Task: estimate the r²SCAN+rVV10 result for SnWS2Te2 in P-6m2.
Answer: lowest ω_opt(Γ) (< 0 if imaginary) -66.81 cm^-1

Task: estimate the r2SCAN result for Ta2VSiC4 in P3m1 (in the Ta2NbSiC4 lattice).
Answer: lowest ω_opt(Γ) (< 0 if imaginary) 75.24 cm^-1

Q: What does LDA give for Pt2CdCu in P4mm?
A: The volume per atom is 14.7 Å^3/atom.

Task: estimate the r2SCAN result for Mo2RuAl9 in P312.
Answer: electron-phonon resistivity at 300 K 60.1 uOhm cm

Q: What does HISS give for In4Al2As3Sb3 in P3m1 (in the In4Al2P3Sb3 lattice)?
A: The calculated direct gap E_g,dir is 0.699 eV.

Task: estimate the HSE06 result for LaNiCuZn in R3m.
Answer: formation energy from the elements -0.30 eV atom⁻¹

Q: What does TM give for NiAs-type MgTe?
A: The structural energy difference relative to the R3m form is -33.42 meV atom⁻¹.

Task: estimate the LDA result for Na3HF2 in Immm (remark: doubtful).
Answer: hole effective mass (harmonic mean over directions) 2.984 m0